DFT results

| crystal | space group | theory | remark | result |
|---|---|---|---|---|
| YRhNpO6 | P-31c | r²SCAN+U | - | E_f -2.72 eV per atom |
| trigonal NbO6PaSr | P-31c, no. 163 | r²SCAN shifted to the HSE06 gap | - | long-wavelength refractive index 1.99; optical permittivity ε_opt 3.95; n at 589 nm 2.03; optical birefringence (λ → ∞) 0.191; double refraction for 589 nm light 0.211; constringence 30 |
| Li2PaMoO6 | P-1 | r2SCAN meta-GGA | - | average QTAIM charge of Li 0.90 e; average QTAIM charge of Pa 3.00 e; average QTAIM charge of Mo 2.65 e; average QTAIM charge of O -1.24 e |
| antiperovskite CInLa3 | - | r2SCAN meta-GGA | - | V/N 29.0 Å³/atom |
| monoclinic rubidium ozonide (RbO3) | P21/c, no. 14 | r2SCAN meta-GGA | - | splitting between the top valence band and the next same-spin band 0.00 eV |
| monoclinic InPSbSr2 | P21/m, no. 11 | r²SCAN+rVV10 | - | average Bader volume per Sr atom 21.5 Å³; average Bader volume per In atom 30.8 Å³; average Bader volume per Sb atom 51.3 Å³; average Bader volume per P atom 37.7 Å³ |
| Na2GdOsO6 | C2/m | HSE06 hybrid DFT | - | calculated minimum direct energy gap 0.91 eV |
| monoclinic ordered NaIn0.5Ga0.5O2 | P2/m, no. 10 | r2SCAN meta-GGA | - | V/N 11.3 Å³/atom |
| rhombohedral Mg2O6TaV | R3, no. 146 | r²SCAN+U | - | V NQCC (absolute value) 10.2 MHz; frequency of the uppermost V NQR line 2.19 MHz |
| rhombohedral F6InP | R-3m, no. 166 | r2SCAN meta-GGA | - | calculated minimum direct energy gap 5.27 eV |
| hexagonal IO6RbSn | P6322, no. 182 | r²SCAN shifted to the HSE06 gap | - | direct absorption onset at α = 1 μm⁻¹ 5.01 eV; calculated absorption onset energy minus bandgap 0.83 eV; direct absorption onset at α = 10 μm⁻¹ 5.30 eV; direct absorption coefficient at 589 nm 0.00 per μm; theoretical maximum power conversion efficiency of a 0.5 μm thick solar cell from direct absorption 0.0 % |
| orthorhombic AgO6Pd3 | Cmmm, no. 65 | r2SCAN meta-GGA | metallic, and in good metals electrons carry most of the heat | Pugh ratio (K/G) 3.63; v_l 5.94 km/s; transverse wave speed c_T 2.67 km/s; mean sound speed 3.01 km/s; Debye temp. 397 K; minimum lattice contribution to the thermal conductivity 1.2 W/(m·K) |
| FrLaNb2O7 | P4/mmm | HSE06 hybrid DFT | - | calculated minimum direct energy gap 3.35 eV; calculated E_gap with SO coupling 3.06 eV; calculated E_g^dir (with SOC) 3.30 eV |
| tetragonal AlBe2LiTe4 | I-42m, no. 121 | r²SCAN+rVV10 | - | E_f -0.60 eV per atom |
| CmPoBr | P4/nmm | r²SCAN+rVV10 | - | basal-plane hole effective mass 0.22 m_e; c-axis hole mass m_h,c 3.2 m_e |
| tetragonal CoFeIr2Ta2Zn2 | P-4m2, no. 115 | r2SCAN meta-GGA | - | g(E_F) 0.41 per eV per atom |